Simulation summary

## Ca3UO6 [R-3], holes
r2SCAN with spin–orbit coupling results
Seebeck coefficient at 600 K and a carrier concentration of 1e+18 cm⁻³: 746 uV/K
Seebeck coefficient at 600 K and a carrier concentration of 1e+19 cm⁻³: 548 uV/K
Seebeck coefficient at 600 K and a carrier concentration of 1e+20 cm⁻³: 351 uV/K
Seebeck coefficient at 600 K and a carrier concentration of 1e+21 cm⁻³: 165 uV/K

## GaRhRuTi [F-43m], holes in the valence band
r2SCAN with spin–orbit coupling results
remark: The undoped crystal's own electrons and holes change the coefficient by 10 μV/K or more up to 10²⁰ per cm³ at 300 K, up to 10²⁰ at 600 K and up to 10²⁰ at 900 K, and the second set's often at heavier doping and lower temperature too. Those values, of which some even have their sign reversed, hang on the overlap, and on giving electrons and holes the same relaxation time. HSE06 gives these bands a gap of 0.09 eV
Seebeck coefficient at 600 K and a carrier concentration of 1e+18 cm⁻³: -24 uV/K
Seebeck coefficient at 600 K and a carrier concentration of 1e+19 cm⁻³: -22 uV/K
Seebeck coefficient at 600 K and a carrier concentration of 1e+20 cm⁻³: -1 uV/K
Seebeck coefficient at 600 K and a carrier concentration of 1e+21 cm⁻³: 40 uV/K

## As₂O₈Sr₃ [R-3m], electrons in the conduction band
HSE06 with spin–orbit coupling results
Seebeck coefficient at 600 K and a carrier concentration of 1e+18 cm⁻³: -468 uV/K
Seebeck coefficient at 600 K and a carrier concentration of 1e+19 cm⁻³: -273 uV/K
Seebeck coefficient at 600 K and a carrier concentration of 1e+20 cm⁻³: -106 uV/K

## tetragonal double perovskite GaO₆SbSr₂, holes in the valence band
HSE06 with spin–orbit coupling results
Seebeck coefficient at 600 K and a carrier concentration of 1e+18 cm⁻³: 789 uV/K
Seebeck coefficient at 600 K and a carrier concentration of 1e+19 cm⁻³: 590 uV/K
Seebeck coefficient at 600 K and a carrier concentration of 1e+20 cm⁻³: 392 uV/K
Seebeck coefficient at 600 K and a carrier concentration of 1e+21 cm⁻³: 196 uV/K

## Ca₂OP₂Sr₂ [I4/mmm], electrons in the conduction band
r2SCAN with spin–orbit coupling results
Seebeck coefficient at 600 K and a carrier concentration of 1e+18 cm⁻³: -455 uV/K
Seebeck coefficient at 600 K and a carrier concentration of 1e+19 cm⁻³: -261 uV/K
Seebeck coefficient at 600 K and a carrier concentration of 1e+20 cm⁻³: -101 uV/K

## O₈SnSr₆ [Fm-3m], electrons in the conduction band
HSE06 with spin–orbit coupling results
Seebeck coefficient at 600 K and a carrier concentration of 1e+18 cm⁻³: -466 uV/K
Seebeck coefficient at 600 K and a carrier concentration of 1e+19 cm⁻³: -271 uV/K
Seebeck coefficient at 600 K and a carrier concentration of 1e+20 cm⁻³: -105 uV/K

## Al₂Ca₅P₆ [Pbam], holes in the valence band
r2SCAN with spin–orbit coupling results
remark: The undoped crystal's own electrons and holes change the coefficient by 10 μV/K or more up to 10¹⁹ per cm³ at 900 K, and the second set's often at heavier doping and lower temperature too. Those values hang on the gap, and on giving electrons and holes the same relaxation time. r2SCAN usually makes a gap too narrow. HSE06 gives these bands a gap of 1.19 eV
Seebeck coefficient at 600 K and a carrier concentration of 1e+18 cm⁻³: 629 uV/K
Seebeck coefficient at 600 K and a carrier concentration of 1e+19 cm⁻³: 437 uV/K
Seebeck coefficient at 600 K and a carrier concentration of 1e+20 cm⁻³: 238 uV/K
Seebeck coefficient at 600 K and a carrier concentration of 1e+21 cm⁻³: 34 uV/K

## TaO2 [Pbca], electrons
r2SCAN with spin–orbit coupling results
remark: The undoped crystal's own electrons and holes change the coefficient by 10 μV/K or more up to 10²⁰ per cm³ at 300 K, up to 10²⁰ at 600 K and up to 10²⁰ at 900 K, and the second set's often at heavier doping and lower temperature too. Those values hang on the overlap, and on giving electrons and holes the same relaxation time. r2SCAN can close a real gap. HSE06 gives these bands a gap of 0.45 eV
Seebeck coefficient at 600 K and a carrier concentration of 1e+18 cm⁻³: -39 uV/K
Seebeck coefficient at 600 K and a carrier concentration of 1e+19 cm⁻³: -41 uV/K
Seebeck coefficient at 600 K and a carrier concentration of 1e+20 cm⁻³: -60 uV/K
Seebeck coefficient at 600 K and a carrier concentration of 1e+21 cm⁻³: -46 uV/K